compound, system, functional, remark, segregation energy from its most stable site in bulk Mo (negative if bound) [eV]
"interstitial N impurity at the asymmetric Σ75 grain boundary (3 -4 0)/(2 -11 10) of bcc Mo, misorientation angle 52.2°", "site ranked 18 of 147 by stability with a machine-learned interatomic potential (1 = most stable), 0.67 solute atoms/nm²", r²SCAN, not checked against measurements, -1.53